Simulation summary

According to r2SCAN, ordered Ba0.5Sr2.5VO8As (P-1) has a bulk modulus B of 86 GPa.

At the r2SCAN level, PbCd4Zr5B8 (R3m) shows a bulk modulus B of 121 GPa.

At the r2SCAN level, Ni6B5 (C2/c) shows a bulk modulus B of 269 GPa.

According to r2SCAN+U, NiMgLu2O6 (P21/c) has a bulk modulus B of 190 GPa.

At the r2SCAN level, ScZr3O (Pm-3m) shows a bulk modulus B of 120 GPa.

At the r2SCAN+rVV10 level, Cd3TeSeS (P3m1) shows a bulk modulus B of 51 GPa.

At the LDA level, osmium digermanide (OsGe2) (C2/m) shows a bulk modulus B of 190 GPa.

At the r2SCAN level, Y2PdAu (Fm-3m) shows a bulk modulus B of 96 GPa.

At the r2SCAN+rVV10 level, KHC2O (P1) shows a bulk modulus B of 42 GPa.

According to r2SCAN+rVV10, Th4Ba2LiKCO3F12 (Cmmm) has a bulk modulus B of 97 GPa.

At the r2SCAN level, LuCoSi (Pnma) shows a bulk modulus B of 121 GPa.

At the r2SCAN+rVV10 level, Al2GeS4 (P-3m1) shows a bulk modulus B of 41 GPa.

At the r2SCAN level, Sn5Ga3Cu3Ir8Ta8 (R3m) shows a bulk modulus B of 202 GPa.

At the r2SCAN+U+rVV10 level, Cu6SnO8 (Fm-3m) shows a bulk modulus B of 152 GPa.

At the r2SCAN+rVV10 level, V2Al3AgO10 (R-3m) shows a bulk modulus B of 99 GPa.

According to r2SCAN, CuLi13K2Si4O16 (C2/m) has a bulk modulus B of 74 GPa.